1. calcite-type aluminium orthoborate, P on the O site, 4.17% P doping: LDA net magnetic moment of the simulation cell (spin only) 1 μB, largest on-site spin moment 0.808 μB
2. wulfenite (PbMoO4) (I41/a), (001) surface, 6.0 Å film: PBE CBM depth below vacuum 4.11 eV
3. trigonal Cs₂LiGaH₆ (No. 164): PBEsol (remark: doubtful) orientationally averaged effective hole mass (harmonic average) 0.816 m0
4. HfSeTe (P3m1), sheet, 3 layers: PW91 average DOS within approximately ±0.2 eV of the Fermi level 0.212 states/eV per atom
5. orthorhombic Co₃Cu₂ (No. 71): LDA volume per atom 10.4 Å3/atom
6. orthorhombic molybdenum digermanide, (010) slab, slab thickness = 7.0 Å: PBE average DOS within approximately ±0.2 eV of the Fermi level 0.468 states/eV per atom
7. C15 ZrZn₂, Ta on the Zr site, 1/8 substitution: PBEsol energy of substitution 0.83 eV
8. tetragonal Sr₅Si₂Se (No. 123), La on the Sr site (4-fold site), 10% La doping: WC average DOS within approximately ±0.4 eV of the Fermi level 0.498 states/eV per atom
9. monoclinic ordered NbAs₀.₇₅P₀.₂₅ (No. 5): r2SCAN length of lattice vector a 4.849 Å, b 11.69 Å, c lattice constant 4.849 Å
10. La9Pd5Pt (P1): PBEsol volume per atom 26.7 Å3/atom
11. rhombohedral ordered Ba₀.₅Sr₀.₅O (No. 166), Y on the Sr site, 1/7 substitution: LDA length of lattice vector a 3.686 Å, c lattice constant 18.32 Å, average nearest-neighbor distance at the 6-coordinate dopant site 2.335 Å, lattice volume change on a per-atom basis -2.457 %
12. Li3Sb (Fm-3m), (110) surface, 18.5 Å film: HSEsol computed band gap 1.48 eV [lab value: bulk Li3Sb (β, Fm-3m): band gap 1.25 eV]
13. monoclinic TiPdNi₂Si₄ (No. 6): LAK average DOS within approximately ±0.4 eV of the Fermi level 0.490 states/eV per atom
14. monoclinic ordered WS₁.₂₅Se₀.₇₅ (No. 8), neutral vacant W site (site 1 of 4), vs. pure elements, 24 atoms/cell: optB88-vdW (remark: doubtful: it includes the strain energy of another functional's geometry) formation enthalpy 5.11 eV
15. orthorhombic Al₄PAs₂Sb (No. 65): r2SCAN average DOS within approximately ±0.4 eV of the Fermi level 0.315 states/eV per atom
16. rhombohedral Mn₂ZrSnO₆ (No. 146): LDA+U (remark: not the ground state; doubtful: it includes the strain energy of another functional's geometry) ΔE_mix vs. R3c MnZrO₃ and R3c MnSnO₃ -1.870 meV/atom
17. monoclinic Cd₂P₃I (No. 15): PBE (remark: doubtful: differences from other cells or methods may come from unequal k-meshes, smearings or other settings) average high-frequency dielectric constant 10.60
18. BiSbSe2Te (C2/m), sheet, 1 layer: PBE0@PBE ionization potential (IP) 6.19 eV
19. L12 TaCo₃ (No. 221), (111) slab, slab thickness = 10.4 Å: PBE (remark: doubtful: it includes the strain energy of another functional's geometry) surface energy 2.93 J/m2
20. CoO (cobaltous oxide), thin film exposing the (001) face, with a thickness of about 12 Å: PBEsol (remark: not the ground state) average DOS within approximately ±0.2 eV of the Fermi level 1.449 states/eV per atom, spin polarization P close to the Fermi level -88.67 %, largest on-site spin moment 2.494 μB
21. BaSrNF (R3m): PBEsol (remark: without LO-TO splitting) highest-frequency Γ mode without LO–TO splitting 422 cm-1
22. B2 cobalt monosilicide: vdW-DF (remark: doubtful: it includes the strain energy of another functional's geometry) formation energy -0.10 eV per atom [lab value: CoSi (P213): formation enthalpy -100.4 kJ/mol, or -0.5203 eV/atom (298 K)]
23. antifluorite Mg2Ge (Fm-3m), (111) surface, 14.7 Å film: rSCAN (remark: doubtful: it includes the strain energy of another functional's geometry) surface energy 0.62 J/m2
24. anatase-type zirconium oxide, (110) slab, slab thickness = 4.2 Å: PBE surface energy 1.70 J/m2 [lab value: ZrO2 (monoclinic, P21/c): mean surface energy 3.4 J/m² (surface enthalpy, anhydrous surface, averaged over facets, calorimetry on nanoparticles)]
25. trigonal Ge₂SbGaTe₄Se (No. 156), Bi on the Sb site, 1/4 substitution: r2SCAN (remark: doubtful: it includes the strain energy of another functional's geometry) energy of substitution -0.26 eV
26. TiZrTe4 (P2/m), sheet, 2 layers: RPBE vacuum work function 4.71 eV
27. NaLiNb2Br12 (Pc), sheet, 2 layers: PBE+D3(BJ) computed lowest direct band-gap energy E_dir 1.396 eV
28. orthorhombic ordered Ta₀.₆Nb₀.₄Si (No. 71): PBEsol crystallographic density Dx 8.698 g/cc, average nearest-neighbor distance 2.548 Å, length of lattice vector a 3.613 Å, b 5.101 Å, c lattice constant 18.01 Å, Si–neighbour distance averaged over the 6 closest atoms 2.551 Å
29. rhombohedral ordered AlP₀.₂As₀.₈ (No. 160), (112̄0) slab, slab thickness = 6.0 Å: HSE03 computed lowest direct band-gap energy E_dir 0.796 eV
30. tetragonal YSc₂InN₄ (No. 119): PET-OMAD-S (machine-learned potential) minimum optical phonon frequency ω_min at the Γ point (imaginary modes negative) 131.6 cm-1
31. tetragonal Hf₂Zr₂SiGe₃O₁₆ (No. 115): PBEsol average electron effective mass 0.59 m0
32. rhombohedral ordered HgS₀.₅Te₀.₅ (No. 160), Au on the Hg site (next to 3 S and 1 Te), 1/14 substitution: PBE+D3(BJ) average DOS within approximately ±0.4 eV of the Fermi level 0.158 states/eV per atom